DFT results

With RPBE//rev-vdW-DF2, we obtain for the reaction SiBr2Cl2* → SiBr2Cl* + Cl* on Si-terminated tetragonal MoSi2(112) an energy of the transition state relative to the gas-phase reactant of 1.07 eV.